DFT results

Compound & Case & Method & Remark & Bonded N–F distance [angstrom] & N–O bond length to the surface [angstrom] & Perpendicular height above the outermost heavy atom of the adsorbate-free substrate [angstrom] \\
\hline
SiO2 (amorphous, dried, strained and exposed Si, free OH: 1.4/nm²) & N atom (in FN; bonded to F, and to O of the surface) of reacted NF3 (split into FNO (with O from the slab, with no bond to the surface) and 2 × F (on Si)), θ = 0.69 nm⁻² & r2SCAN+rVV10 & one small patch, and a learned potential made the glass; the surface is metastable, as it has a lower form; other products may be lower & 1.64 & 1.11 & -0.7 \\